According to r2SCAN+rVV10//rev-vdW-DF2, the reaction Al(CH3CH(CH2)CH3)2(CH3O)* → Al(CH3CH(CH2)CH3)2* + CH3O* on Al-terminated D023-ZrAl3(110) (remark: the same calculation in rev-vdW-DF2 missed its lab check) has an activation barrier relative to the adsorbed reactant of 0.83 eV and a transition-state energy relative to the gas-phase reactant of -1.58 eV. According to LAK on r2SCAN geometries, an O atom (bonded to 2 Ga and 1 Zn; 2.76 Å from the defect) at an O vacancy holding one H (charge -1; as H on metal; the missing O was bonded to 1 Ga and 2 Zn; nearest metals Zn at 1.6 Å, Ga at 1.7 Å, Zn at 2.1 Å, Zn at 3.2 Å and Ga at 3.3 Å) in amorphous In-Ga-Zn-O (In:Ga:Zn = 1:1:2) (remark: such values missed their lab check; a learned potential made the glass; it may ionize in a larger cell; metals trap two of the electrons, and in HSE06 such forms are almost never as stable as charge +1) has a C_Q (e²qQ/h) of ¹⁷O of 4.10 MHz. At the DFT-LDA level, t-phase Hf0.5Zr0.5O2 (P42/nmc) anion-doped with Se on 6.25% of the anion sublattice (fully relaxed Hf16Zr16O60Se4 supercell, one special quasi-random structure) (remark: the same calculation in r2SCAN+rVV10 missed its lab check; the tetragonal cell is distorted, and is tetragonal only on average; linear only in small fields) shows a mean static dielectric constant at fixed strain of 44.4, a smallest principal static relative permittivity, strain-clamped of 21.8, a median principal value of the static relative permittivity tensor, constant strain of 49.4 and a highest principal static k value at fixed strain of 62.1. At the HSE06 ΔSCF on r2SCAN geometries level, a Ga atom (with a share of the trapped electrons; neighbours O at 1.90, 1.97 and 2.02 Å; nearest metal In at 3.17 Å; 1.74 Å from the defect) at an O vacancy (charge 0; the missing O was bonded to 1 In and 2 Ga; nearest metals Ga at 1.7 Å, Ga at 2.0 Å, In at 2.4 Å, In at 2.9 Å and Ga at 3.7 Å) in amorphous In-Ga oxide (In:Ga = 2:1) (remark: not checked against measurements; a learned potential made the glass; it may ionize in a larger cell) shows a Ga 2p chemical shift in binding energy, referenced to the average of all Ga sites in the defect-free film of -0.98 eV. At the r2SCAN meta-GGA level, a Zn atom (bonded to 4 O; 3.32 Å from the defect) at an O vacancy with one H 3.9 Å away (charge -1; as H on metal; the missing O was bonded to 4 Zn; the metals nearest to the vacant site are Zn at 1.6 Å, Zn at 1.8 Å, Zn at 1.9 Å, Zn at 2.1 Å and Zn at 2.9 Å) in Ga-Zn-O in the amorphous phase (Ga:Zn at. ratio 1:2) (remark: not checked against measurements; a learned potential made the glass; it may ionize in a larger cell; metals trap two of the electrons, and in HSE06 such forms are almost never as stable as charge +1; without the cell's charged background, about 0.2 eV higher per unit of positive charge; with the core hole its sign may differ) shows a Zn 1s binding energy shift in the initial-state approximation, relative to the Zn mean in the pristine film of 0.04 eV and a ΔEB(Zn 1s, initial state) with respect to the same site in the defect-free cell of -0.13 eV. At the HISS + one-dimensional multiphonon theory with HSE06 coupling level, substitutional C on the O site in monoclinic ZrO2 (O site, CN = 3 (Zr), d_avg = 2.09 Å, M = 1 μB (q = +1), 0 μB (q = 0), metastable at q = 0) (remark: one charge is never the lowest (negative U); other routes probably dominate; depends on where the coupling is taken; such values missed their lab check badly, and real capture can be far faster) shows a direct multiphonon-emission cross section for conduction-band electron capture at 300 K, q = +1 of 1.5e-17 cm². At the PBEsol on r2SCAN geometries level, dissolved Pd in Mo3Si in Pm-3n (rich limits set by the pure elements or spontaneous vacancies, ignoring other compounds) (remark: not checked against measurements) shows an activation energy for interstitial diffusion at equilibrium under Mo-rich conditions, referenced to the most stable site of 7.20 eV and an activation energy for interstitial diffusion at equilibrium under Si-rich conditions, referenced to the most stable site of 6.34 eV. At the TASK level, substitutional nitrogen (N_O) near the interface in an amorphous HfO2-on-InGa3Zn2O8 stack, both layers amorphous (d = 1.5 Å from interface 1 into a-InGa3Zn2O8, first shell 2 Ga / 1 Hf) (remark: one site in one model; a metastable level in HSE06; the glass itself may hold the carrier; includes a wider rearrangement of the stack; not converged with the cell's size; an unsure charge correction; the same calculation in HSE06 missed its lab check) shows an E(+2/+1) − EV, with EV of amorphous InGa3Zn2O8 of 0.94 eV. At the LAK on r2SCAN geometries level, an In atom (bonded to 5 O; 3.52 Å from the defect) at interstitial H (charge -1; as a hydroxyl; nearest metals In at 2.5 Å, In at 2.7 Å, In at 2.9 Å, In at 2.9 Å and In at 3.1 Å) in In2O3 in the amorphous phase (remark: such values missed their lab check, which had only other elements; a learned potential made the glass; the structure isn't a minimum in HSE06; it may ionize in a larger cell; metals trap two of the electrons, and in HSE06 such forms are almost never as stable as charge +1) shows a C_Q(¹¹⁵In) of -157 MHz. According to binary-encounter-Bethe (BEB) theory on G0W0 levels//ωB97X-D3(BJ), gaseous SiHMeCl (name: chlorohydrido(methyl)silicon) (remark: not checked against measurements) has an incident electron energy at maximum ionization cross section of 64 eV. At the r2SCAN+rVV10 level, a single zinc adatom supported on monolayer PtS2 in the 1T phase (remark: this method missed its lab check on metal adatoms) shows an Ead, free-atom reference (negative for exothermic adsorption) of -0.341 eV. At the optB88-vdW//rev-vdW-DF2 level, loss of a C atom from CH2C* to the Rh(100) surface, leaving CH2* + C* (remark: the same calculation in rev-vdW-DF2 missed its lab check; further bonds break past the saddle) shows an activation barrier relative to the adsorbed reactant of 1.20 eV. According to r2SCAN+rVV10, the reaction AsH3(g) → AsH2* + H* (dissociative adsorption; AsH2 goes to the Ga atom and H to the N atom) at two bonded surface atoms (bare Ga and bare N) on bare (11-20) face of GaN (in-plane supercell area of 1.14 nm²) has a change in the supercell dipole moment along the outward surface normal from the pre-reaction surface to the TS of -0.09 e Å and a change in the supercell's outward dipole moment upon forming the adsorbed products from the surface before the step of -0.12 e Å. According to r2SCAN on HSE06 geometries, the Li interstitial complexed with substitutional Y on the Hf site in monoclinic HfO2 (charge -1, spin 1/2, about C1 symmetry, nucleus: Hf with 7 O at 2.08 to 2.26 Å, 3.21 Å from the atom with the most spin) (remark: this charge is never the stable one) has a site spin magnetisation (Voronoi-cell integration) of 0.148 electrons. According to RPBE, an Al monovacancy complexed with the N interstitial in trigonal Cu2Al3 in P-3m1, #164 (vacancy on the 2d Al site, in a hole beside the vacant site) (remark: not checked against measurements; a lower pair with a displaced host atom isn't counted; only metastable, as the same atoms are lower as a pair) has a relative formation energy of N (most stable site = 0) under extreme Cu-rich conditions, at which a native defect forms at no energy cost of 1.03 eV, a relative formation energy of N (most stable site = 0) under extreme Al-rich conditions, at which a native defect forms at no energy cost of 1.50 eV and a formation energy relative to the most stable N site, at the midpoint of the chemical potential range of 1.24 eV. At the binary-encounter-Bethe (BEB) theory on G0W0 levels//ωB97X-D3(BJ) level, gaseous AlMe(OMe) (name: methoxo(methyl)aluminium) (remark: not checked against measurements) shows a total electron-impact ionization cross section at 8 eV of 0.0681 Å², a total electron-impact ionization cross section at 10 eV of 0.418 Å², a total electron-impact ionization cross section at 12 eV of 0.940 Å², a total electron-impact ionization cross section at 15 eV of 2.21 Å², a total electron-impact ionization cross section at 20 eV of 4.82 Å² and a total electron-impact ionization cross section at 30 eV of 8.35 Å². According to r2SCAN+rVV10, the reaction O-AlEt2* + H2O2 → O-AlEt(OOH)* + C2H6 (co-reactant's ligand exchange; following O-H* + AlEt3 → O-AlEt2* + C2H6; the grafted Al is bonded to one O and one OH of the surface) on hydroxylated α-cristobalite SiO2(101) (single silanols, 4.9 OH/nm²) (in-plane supercell area of 1.63 nm²) (remark: not checked against measurements; includes a rearrangement after desorption) has an energy required to desorb the gaseous product of -0.08 eV. At the HSE06 hybrid DFT level, interstitial H near the interface of SiO2 on relaxed Si0.25Ge0.75(001) (distance to interface 2 = 1.2 Å, in a-SiO2, CN(Ge) = 1 at q = +1, CN(Si) = 1 at q = -1) (remark: one site in one model; shallow levels aren't counted; its rebonding leaves an atom further out short of a bond; its depth differs with its charge) shows a stable charge state q at EF = EV (Si0.25Ge0.75) of 1 e and a stable charge q at the Si0.25Ge0.75 conduction-band edge Fermi level position of -1 e. At the TASK on r2SCAN geometries level, GaSb (F-43m) with Zn replacing 3.12% of the Ga atoms (5.5×10²⁰ cm⁻³) (ordered neutral dopants, r2SCAN+rVV10 lattice parameters of the pristine host, spin-orbit coupling neglected) (remark: not checked against measurements) shows a position of the L conduction-band minimum relative to Ec before doping of 0.225 eV, a doping shift ΔEL − ΔEc of the CB valley at L relative to the band edge of -0.020 eV, an energy above the CBM of the electron valley 0.81 of the way from the zone center to X, without doping of 0.684 eV and a change from undoped to doped in the band-edge-referenced energy of the conduction valley 0.81 of the way from the zone centre to X of -0.029 eV. At the LC-ωPBE-D3(BJ)/SMD//B3LYP-D4 level, the oxidation of the Ge–Si bond in the SiGe cluster model GeH2F-SiH3 by H2O2 in aqueous solution (3 additional explicit water molecules, 1 M etchant, stepwise oxidation) (remark: this method missed its lab check; the change with temperature is unreliable; ωB97M-V's barriers for Ge and SiGe are far above those from measured etch rates) shows a decadic logarithm of the Eyring–Polanyi rate per bond in s⁻¹ at 80 °C with etchant at 1 mol dm⁻³ of -6.8. At the r2SCAN meta-GGA level, a CuInP2S6-type monolayer of CuGaP2S6 (in a form with the mobile ion in the middle plane, moved towards the other metal, on the polar form's lattice) (remark: not checked against measurements) shows a total energy minus that of the polar form of 254.99 meV per 10-atom cell. According to r2SCAN meta-GGA, the (110) surface of ZrN in Fm-3m (16.2 Å slab, with a stepped cut in a cell of 4.59 × 6.49 Å, for the outermost N atom) (remark: r2SCAN probably overstates the clean faces' magnetism) has a QTAIM atomic charge of -1.84 e, a shortest nitrogen-zirconium distance of 2.2 Å and an on-site magnetic moment m of 0.01 μB. According to HSE06 hybrid DFT, a F self-interstitial in α-CaF2 (spin-polarized, total moment 0 μB at charge state +1 and 1 μB at charge state 0) (remark: the spin is unsure; may be a broken-symmetry spin state; such energies were too low in their lab check) has a vertical emission energy for radiative electron capture at charge state +1 of 5.88 eV and a vertical hole photoionization energy of the defect in charge state +1 of 3.56 eV. At the PBEsol ΔSCF on r2SCAN+rVV10 geometries level, an N atom (in N2O; bonded to N and O) of reacted N2O (turned into CH3N2O (with CH3 from the slab, on Si)) on Si(111) with a full monolayer of CH3 in on-top sites (adsorption density 0.87 nm⁻²) (remark: other products may be lower; less sure, as electrons probably drifted into a level that the hole pulls down) shows an EB(N 1s) (adsorbate-free surface E_vac = 0, calibrated to one experimental line) of 404.73 eV.